Simulation summary

| Compound | Space group | System | Theory | Remark | Result |
|---|---|---|---|---|---|
| gas-phase reaction RhI3 → RhI2 + I | - | - | a collision-limit estimate on ωB97M-V//PBE0-D3(BJ) | not checked against measurements; unsure, as CCSD(T) disagrees; a ground state's spin is unsure | log10(k∞,max/s⁻¹) at 200 °C 0.5; log10(k∞,max/s⁻¹) at 300 °C 3.3; log10(k∞,max/s⁻¹) at 400 °C 5.2 |
| an isolated pair of neutral Na and K atoms | - | lowest electronic state found, relative to the separate atoms | scalar-relativistic PBE0 | not checked against measurements | pair potential V(r) at r = 1.5 Å 10.03 eV; pair potential V(r) at r = 1.6 Å 6.988 eV; pair potential V(r) at r = 1.8 Å 3.510 eV; pair potential V(r) at r = 2 Å 1.828 eV; pair potential V(r) at r = 2.2 Å 0.920 eV; pair potential V(r) at r = 2.4 Å 0.359 eV |
| 2H-tungsten(IV) selenide | - | Ge substituting for Se | HSE | - | emission FWHM at 300 K for electron capture in charge state 0 0.31 eV |
| the reaction Ru(CH3CH(CH2)CH3)F4* → Ru(CH3C(CH2)CH3)F4* + H* on Al-terminated RuAl(100) | - | - | r2SCAN+rVV10//rev-vdW-DF2 | the same calculation in rev-vdW-DF2 missed its lab check | forward barrier Ea,fwd, referenced to the adsorbed reactant 2.16 eV |
| gas-phase dissociative electron attachment e⁻ + SH(OiPr) → S(OiPr) + H⁻ | - | - | CCSD(T)//ωB97X-D3(BJ) | not checked against measurements | 0 K thermochemical limit for the reaction 2.51 eV |
| zincblende boron monophosphide | No. 216 | Mg substituting for B, μi = μi(pure element) for every species | rev-vdW-DF2 with HSE06 band edges | not converged with the cell's size; not checked against measurements | E_form (EF at midgap) 4.10 eV; ground-state defect charge for EF − EV = Eg/2 -1 e |
| OH-terminated α-Al2O3(0001) with a bridging-OH coverage of 15.3 per nm² | - | reaction O-H* + O-InMe2* → (O)2InMe* + CH4 (later ligand exchange; following O-H* + InMe3 → O-InMe2* + CH4; the grafted In is bonded to one O and one OH of the surface), surface cell area 1.37 nm² | HSE06-D3(BJ)//r2SCAN+rVV10 | not checked against measurements | reaction energy ΔEr to the isolated products -0.41 eV; reaction energy with products still adsorbed -0.63 eV; desorption energy of the volatile product 0.22 eV |
| aniline adsorbed on amorphous HfO2 with 6.7 F per nm² | - | adsorbed without dissociation, 0.84/nm² | RPBE-D3//r2SCAN+rVV10 | not checked against measurements; one small patch, and a learned potential made the glass; the surface is metastable, as it has a lower form | adsorption energy (negative if bound) -1.31 eV |